First-principles data

Q: What does HSE06 on r2SCAN geometries give for an H atom (of a hydroxyl; nearest O at 0.970 and 2.24 Å; its O has In at 2.19 Å (which has 5 O), In at 2.30 Å (6 O)) at interstitial H (charge -1; as a hydroxyl; nearest metals In at 2.5 Å, In at 2.7 Å, Ga at 2.9 Å, In at 3.0 Å and Ga at 3.0 Å) in reduced-density amorphous InGaZnO4 (ρ = 5.53 g cm⁻³) (remark: such values missed their lab check, which had only other elements; a learned potential made the glass; it may ionize in a larger cell; metals trap two of the electrons, and in HSE06 such forms are almost never as stable as charge +1)?
A: The nuclear quadrupole coupling constant C_Q of ²H is 0.293 MHz and the EFG asymmetry parameter η is 0.07.